Computed values

Formula & Space group & Functional & Result \\
\hline
β-NaFeO2-type lithium indium selenide & - & r2SCAN+rVV10 & average Bader volume of Li 3.8 Å^3; average Bader volume of In 20.8 Å^3; average Bader volume of Se 39.5 Å^3 \\
Hf2NiSi2 & C2/m & DFT-HSE06 & calculated band gap 0.00 eV \\
Y$_4$CoGa$_{12}$ & Im$\bar{3}$m & DFT-r2SCAN & interband part of Im ε(ω) at a photon energy of 3 eV 20; interband part of Im ε(ω) at a photon energy of 5 eV 7.4 \\
HfZrPd$_2$Cu$_2$In$_2$ & P$\bar{4}$m2 & DFT-r2SCAN & interband part of Im ε(ω) at a photon energy of 0.5 eV 14; interband part of Im ε(ω) at a photon energy of 0.75 eV 23; interband part of Im ε(ω) at a photon energy of 1 eV 30; interband part of Im ε(ω) at a photon energy of 1.25 eV 29; interband part of Im ε(ω) at a photon energy of 1.5 eV 25; interband part of Im ε(ω) at a photon energy of 2 eV 13 \\
SmRh2B2C & I4/mmm & DFT-r2SCAN & Fermi-level density of states 0.32 per eV per atom \\
SiP (silicon phosphide) & R3m & r2SCAN+rVV10 & energy spacing of the two uppermost valence bands 1.35 eV \\
Y2CuSi & Amm2 & DFT-r2SCAN & shear modulus μ 49.0 GPa; Young's modulus 121 GPa; Poisson's ratio ν 0.24; ρ 5.04 g cm⁻³; bulk modulus B 77.3 GPa; universal anisotropic index 0.20 \\
La$_2$Pd$_2$In$_3$ & C2/m & DFT-r2SCAN & atomic volume 24.1 Å^3/atom \\
Pd2Au3In2 & C2/m & DFT-r2SCAN & C$_{44}$ 47.2 GPa; C$_{55}$ 26.9 GPa; C$_{66}$ 44.5 GPa; C$_{15}$ -10.1 GPa; C$_{25}$ 0.8 GPa; C$_{35}$ 3.6 GPa \\
Co4Pt & I4/m & DFT-r2SCAN & average Bader charge of Co 0.23 e; average Bader charge of Pt -0.93 e \\
CaAuZn2Al & Imm2 & DFT-r2SCAN & unscreened plasma energy of the conduction electrons 6.59 eV; minimum unscreened plasma energy over polarizations 6.09 eV; lowest plasmon energy 11.11 eV; −Re(ε)/Im(ε) at a wavelength of 633 nm 0.99; solar absorptance at zero transmittance 27 %; luminous transmittance T$_{lum}$ for a 10 nm thin film 31 % \\
C11b Hf$_2$Cu & - & DFT-r2SCAN & 5d-projected electron count per Hf site in the occupied bands 3.1; Hf 5d-band center vs. E$_F$ (occupied states) -1.87 eV; 3d-projected electron count per Cu site in the occupied bands 9.6; Cu 3d-band center vs. E$_F$ (occupied states) -3.53 eV \\